Computed values

gas-phase ion-pair dissociation e⁻ + WOF₂ → WF₂⁺ + O⁻ + e⁻ | r2SCAN-D4//ωB97X-D3(BJ) (remark: not checked against measurements) | E_th (thermochemical, 0 K): 14.55 eV
amorphous SiO2 with 4.1 OH per nm², band of the bend of OH bonded to Si (mixed with the Si-O stretch of OH bonded to Si; the 2nd highest in wavenumber of 4 such; one mode per cell) at the reacting site after the step O-H* + O-MoCl4* → (O)2MoCl3* + HCl (earlier: MoCl5 binds at O-H and loses Cl as HCl), 1.5 nm² cell | rev-vdW-DF2 (remark: such values missed their lab check in r2SCAN+rVV10; one small patch, and a learned potential made the glass; the product may have lower forms) | harmonic frequency: 881 cm-1
gas-phase dissociative electron attachment e⁻ + Hf(NHMe)(OMe)3 → Hf(OMe)3⁻ + NHMe | PBE0-D3(BJ)//ωB97X-D3(BJ) (remark: not checked against measurements) | E_th (thermochemical, 0 K): 3.72 eV
AlMe2Cl adsorbed on amorphous Al2O3 with 7.2 OH per nm², coverage 0.90 per nm², intact | rev-vdW-DF2//r2SCAN+rVV10 (remark: not checked against measurements; one small patch, and a learned potential made the glass; counts from the monomer, though the vapour can be largely dimers; the surface is metastable, as it has a lower form; a bond of the surface opens) | E_slab+ads − E_slab − E_ads,free: -1.94 eV
clean Cu(111) surface, reaction SiH2I2 → SiHI2* + H*, cell footprint 0.88 nm² | r2SCAN+rVV10 (remark: this method missed its lab check on barriers) | E_TS relative to the separated reactants: -1.25 eV
cubic indium monophosphide [F4̄3m], silicon in an interstitial position (Siᵢ), defects of charge +2 at 1 × 10²⁰ cm⁻³, no scattering by free electrons or holes | PBEsol (partly with r2SCAN force constants) + T-matrix and Boltzmann transport (remark: the same calculation in r2SCAN missed its lab check on dopants that give free carriers; the defect's scattering is probably a little low) | lattice thermal conductivity at 300 K with a boundary scattering length of 20 nm: 3.08 W/m·K | lattice thermal conductivity at 300 K with a boundary scattering length of 100 nm: 6.12 W/m·K | lattice thermal conductivity at 300 K with a boundary scattering length of 1000 nm: 12.5 W/m·K
reaction of HF with Sn(OH)₃–OSn(OH)₃ (model compound for SnO₂) that cleaves the Sn–O linkage in aqueous solution, plus 4 explicit H2O, etchant conc. 1 M, route beginning with attachment of the incoming group to the metal | r2SCAN-D4/SMD//B3LYP-D4 (remark: this method missed its lab check; the change with temperature is unreliable; the metal has fewer neighbors than in many solids, so may react far more easily than its film; the metal may hold too few waters; ωB97M-V's barriers on metals are below measured ones; forms with a further bridge, which can be much lower, were left out) | lg(k/s⁻¹) per bond from Eyring theory at 80 °C and c(etchant) = 1 mol/L: 4.2
dissociation of Mo(HBr)(NH₂)Br₃* into Mo(NH₂)Br₃* and HBr* on Mo/N-terminated β-Mo₂N(001) | r2SCAN+rVV10//rev-vdW-DF2 (remark: this method puts whole depositions too far uphill; may include the slab's own magnetism) | reaction energy E_rxn, non-interacting separate adsorbates: -0.21 eV
the reaction Ni(CH3CH(CH3)NCHCNCH(CH3)CH3)(iPr-dad)* → Ni(iPr-dad)* + CH3CH(CH3)NCHCNCH(CH3)CH3* on Si-terminated NiSi2(111), iPr-dad: 1,4-diisopropyl-1,4-diazabutadiene | harmonic transition-state theory on RPBE//rev-vdW-DF2 | lg(k_fwd/s⁻¹) at 200 °C: 0.1 | lg(k_fwd/s⁻¹) at 300 °C: 2.3 | lg(k_fwd/s⁻¹) at 400 °C: 3.9 | log10 of the reverse rate coefficient in s⁻¹ per surface site at 300 °C, for unit coverages of the reacting species: -4.1
gold dialuminide [Fm3̄m], hydrogen in an interstitial position (Hᵢ), ground-state configuration, H adjacent to 1 Au and 2 Al | r²SCAN (remark: rough, from a coarse k-mesh) | Ω_rel: 3.8 Å^3
Al2Ca [Fd-3m], Al vacancy | RPBE + dilute-defect thermodynamics with r2SCAN vibrations (remark: the same calculation in r2SCAN missed its lab check on diffusion in compounds) | log10 of the equilibrium defect concentration per lattice site at 400 °C in the stoichiometric crystal: -7.8 | lg c_d at thermal equilibrium, 400 °C, +0.2 at.% Al off stoichiometry, c_d per lattice site: -9.7 | lg c_d at thermal equilibrium, 400 °C, +0.2 at.% Ca off stoichiometry, c_d per lattice site: -5.4
clean NiAl(110) surface, C atom (bonded to 2 H, C and S) of intact adsorbed BuSH, coverage 1.08 × 10¹⁴ cm⁻² | PBEsol ΔSCF on r2SCAN+rVV10 geometries (remark: its lab check passed, but had no case like this) | C 1s core-electron binding energy (CEBE) from E_F on a scale anchored to one measured line: 285.23 eV
a 3-atom Ag cluster on Si(111), with one H on each top Si atom, lowest form found, unreacted with the surface | rev-vdW-DF2 (remark: the same calculation in r2SCAN+rVV10 missed its lab check) | average adatom–adatom binding energy per atom of the cluster, isolated-adatom reference (positive = attractive): 0.79 eV | ΔE for detaching one adatom to infinite separation on the surface: 0.93 eV | formation energy per metal atom (reference: bulk metal): 1.51 eV | E_b/n relative to isolated gas-phase atoms (positive = bound): 1.25 eV
reaction of adsorbed cyclo[C(CHCH)CHCHCHCHCH] with adsorbed O to adsorbed cyclo[C(CHC)CHCHCHCHCH] and OH on Ru(101̄5) | rev-vdW-DF2 (remark: not checked against measurements) | reaction energy E_rxn, non-interacting separate adsorbates: -0.10 eV
model Ru native oxide: disordered RuO₂ overlayer on Ru(0001), 3.8 OH per nm², tetrakis(dimethylamido)hafnium adsorbed on a full inhibitor layer of acetic acid (bound by AcOH + OH* → C2H3O2* + H2O; 3.8 per nm²), less one molecule per cell,, cell footprint 1.57 nm² | transition-state theory on rev-vdW-DF2//r2SCAN+rVV10 (remark: not checked against measurements; a better pose may have been missed; its electronic state is in doubt; one patch of a glass that a learned potential made; the reference layer relaxed to a lower form; with estimated vibrations) | Arrhenius parameter E_a of molecular desorption at 250 °C: 0.77 eV | log10 k_des (k_des in s⁻¹) for desorption of the intact molecule at 150 °C: 9.9 | log10 k_des (k_des in s⁻¹) for desorption of the intact molecule at 250 °C: 11.6 | log10 k_des (k_des in s⁻¹) for desorption of the intact molecule at 350 °C: 12.8
titanium [P6₃/mmc], solute Ag atoms | RPBE on r2SCAN geometries (remark: the same calculation in r2SCAN missed its lab check on differences between solutes) | equilibrium activation energy for diffusion by the vacancy mechanism, relative to its most stable site: 2.60 eV
the gas-phase reaction Si(CH3)3(N(CH3)2) + HOSiH2OSiH2OH → Si(CH3)3(OSiH2OSiH2OH) + HN(CH3)2, second reactant: a molecular model of a pair of neighbouring silanols; surface modeled: silica | transition-state theory with Eckart tunneling on ωB97M-V//ωB97X-D3(BJ) (remark: not checked against measurements; a proton relay through the neighboring OH wasn't searched, and can be far lower; part of the path wasn't followed, so the barrier may be higher) | log₁₀ of the rate coefficient in cm³ molecule⁻¹ s⁻¹ at 100 °C in the high-pressure limit: -21.0 | log₁₀ of the rate coefficient in cm³ molecule⁻¹ s⁻¹ at 200 °C in the high-pressure limit: -20.3 | log₁₀ of the rate coefficient in cm³ molecule⁻¹ s⁻¹ at 300 °C in the high-pressure limit: -19.8 | log₁₀ of the rate coefficient in cm³ molecule⁻¹ s⁻¹ at 400 °C in the high-pressure limit: -19.4
low-density a-InGaZnO₄ model with ρ = 5.53 g·cm⁻³, O atom (bonded to 4 In; 3.38 Å from the defect) at an O vacancy (charge 0; the missing O was bonded to 2 In, 1 Ga and 1 Zn; nearest metals Ga at 1.4 Å, Zn at 1.6 Å, In at 2.5 Å, In at 2.9 Å and Ga at 3.1 Å) | HSE06 on r2SCAN geometries (remark: such values missed their lab check; a learned potential made the glass) | ¹⁷O quadrupole coupling C_Q (eQV_zz/h): 2.78 MHz
glassy Ga₂O₃, O atom (bonded to 3 Ga; 2.81 Å from the defect) at interstitial H (charge -1; as a hydroxyl; nearest metals Ga at 2.2 Å, Ga at 2.7 Å, Ga at 3.0 Å, Ga at 3.2 Å and Ga at 3.3 Å) | r²SCAN (remark: not checked against measurements; a learned potential made the glass; metals trap two of the electrons, and in HSE06 such forms are almost never as stable as charge +1; includes a lasting rearrangement of the glass; without the cell's charged background, about 0.2 eV higher per unit of positive charge; with the core hole its sign may differ) | initial-state O 1s binding energy relative to the average for oxygen in the defect-free film: -0.08 eV | initial-state O 1s core-level shift (CLS) from the same atom's binding energy in the pristine structure: 0.33 eV
the gas-phase dissociation Hf(OEt)3 → Hf(OEt)2 + OEt | r2SCAN-D4//ωB97X-D3(BJ) (remark: not checked against measurements; a structure keeps a stray imaginary mode) | energy required to break the bond at T = 0 K: 5.14 eV
bare W(110), reaction Mo(CO)6 → Mo(CO)5* + CO* at a full inhibitor layer of trimethoxy(propyl)silane (bound by Si(nPr)(OMe)3 → SiC5H13O2* + CH2O* + ½ H2; 2.0 per nm²), less one molecule per cell,, 1.48 nm² cell, gas at 10 Pa | transition-state theory on r2SCAN+rVV10 (remark: not checked against measurements; from a constrained structure, not a true saddle; the reference layer relaxed to a lower form; with estimated vibrations) | lg(k_rev/s⁻¹), T = 250 °C: 9.2 | log10 of the reactive uptake coefficient at 250 °C: 0.0
monoclinic hafnium(IV) oxide [P2₁/c], hafnium–oxygen divacancy (V_Hf–V_O), charge -3, spin 1/2, on the O site with 3 Hf at a mean 2.08 Å, about C1 symmetry, nucleus: O with 4 Hf at 2.15 to 2.23 Å, 2.23 Å from the atom with the most spin | DD-PBE0 on HSE06 geometries | Fermi contact hyperfine coupling a_iso of ¹⁷O: -9.22 MHz | oxygen-17 anisotropic hyperfine constant b, defined by A∥ = a + 2b: -1.57 MHz | net unpaired spin inside the atomic Voronoi polyhedron: 0.012 electrons
splitting of Ti(NH₂)Cl₄* into TiCl₄* + NH₂* on the mixed nitrogen/titanium-terminated TiN(100) surface | rev-vdW-DF2 (remark: this method puts whole depositions too far uphill) | reaction energy E_rxn, non-interacting separate adsorbates: -0.01 eV
a-In–Ga–Zn–O with cation ratio In:Ga:Zn = 10:1:1, In atom (bonded to 5 O; 3.41 Å from the defect) at interstitial H (charge -1; as H on metal; nearest metals In at 1.9 Å, In at 2.2 Å, In at 2.5 Å, In at 3.4 Å and In at 3.6 Å) | LAK on r2SCAN geometries (remark: such values missed their lab check, which had only other elements; a learned potential made the glass; usually not the lowest form at this charge; includes a lasting rearrangement of the glass) | QCC C_Q for In-115: 246 MHz
gaseous Nb(O)H2⁺, triplet, rearranged, cation of: dihydridooxoniobium | PBE0-D3(BJ)//ωB97X-D3(BJ) (remark: a ground state's spin is unsure) | ΔE(triplet → singlet) excluding zero-point energy: 0.19 eV
wurtzite Al₀.₆₇Sc₀.₃₃N co-doped with 4.17% C and 4.17% O on the anion sublattice, stress-free, Al₃₂Sc₁₆C₂N₄₄O₂ SQS supercell, one configuration | r²SCAN (remark: the same calculation in r2SCAN+rVV10 missed its lab check) | square of the thickness-mode electromechanical coupling factor k_t: 19.1 %
AlH2(iPr-amd) adsorbed on Al/Co-terminated CoAl(110), iPr-amd: N,N'-diisopropylacetamidinate | rev-vdW-DF2 | d_min(Al–Co), adsorbate Al to surface Co: 2.40 angstrom | shortest aluminum-aluminum bond from adsorbate to surface: 2.88 angstrom | d_min(H–Co), adsorbate H to surface Co: 1.54 angstrom | r(Al–C) within the adsorbate: 2.36 angstrom | r_max(C–C), adsorbate-internal bonds: 1.53 angstrom | largest Al-N bond length inside the adsorbate: 1.95 angstrom
hydrolysis of the Si-Si bond in SiH₂(OH)-SiF₃ (a cluster model of silicon) in aqueous solution, microsolvated by 3 additional waters, in pure water, associative channel | ωB97M-V/C-PCM//B3LYP-D4 (remark: this method missed its lab check) | effective activation Gibbs energy at 25 °C (maximum rise above the lowest preceding minimum, reactants included): 57.6 kJ/mol | base-10 logarithm of the per-bond Eyring rate (s⁻¹) in neat water at 25 °C: 2.7
Si-Si bond cleavage in SiF₃-SiH₃ (a cluster model of silicon) by HF in aqueous solution, 1 M etchant, 3 more waters treated explicitly, associative channel | ωB97M-V/SMD//B3LYP-D4 (remark: this method missed its lab check) | Gibbs free energy of the reactant complex relative to the separated reactants at 25 °C: 21.2 kJ/mol | ΔG_TS1 vs. isolated reactants (Si–F bond making plus 2 H transfers, T = 25 °C): 29.2 kJ/mol | ΔG of the adduct intermediate with respect to the separate reactants at 25 °C: 8.2 kJ/mol | Gibbs energy of the second transition state relative to the separated reactants (Si-O forms, Si-Si breaks and H transfer, 25 °C): 102.9 kJ/mol | product-complex free energy at 25 °C, referenced to the free reactants: -103.8 kJ/mol
monoclinic Hf₀.₅Zr₀.₅O₂, space group P21/c, with Y on 6.25% and Ta on 6.25% of cation sites, epitaxially strained to the (001) plane of the polar phase at -2% biaxial strain, in its own lowest-energy orientation, single Hf₁₄Zr₁₄Y₂Ta₂O₆₄ SQS | r2SCAN+rVV10 | effective coordination number of tantalum: 6.5 | average bond distance of Ta to its bonded neighbors: 2.028 angstrom | effective coordination number of oxygen: 3.4 | average bond distance of O to its bonded neighbors: 2.113 angstrom
ordered Hf₀.₅Zr₀.₅O₂ [Pc], substitutional titanium on the hafnium site (Ti_Hf), polar orthorhombic phase, Hf and Zr in alternate (001) planes, charge -2, spin 1, about C1 symmetry, nucleus: O with 1 Zr at 2.03 Å, 1 Hf at 2.06 Å and 1 Ti at 2.15 Å, 2.15 Å from the atom with the most spin | PBEsol on HSE06 geometries | Fermi contact hyperfine coupling a_iso of ¹⁷O: 3.67 MHz | oxygen-17 anisotropic hyperfine constant b, defined by A∥ = a + 2b: 0.36 MHz | electric quadrupole interaction constant eQV_zz/h of O-17: 1.15 MHz | net unpaired spin inside the atomic Voronoi polyhedron: 0.028 electrons
free-standing (110) film of 8 cation layers cut from zinc blende (F-43m) GaN, indices based on a 4.5 × 4.5 × 4.5 Å unit cell, bare surfaces | r2SCAN+rVV10 (remark: not checked against measurements; rough) | triplet–singlet energy difference (positive when the singlet is lower): 3.2 eV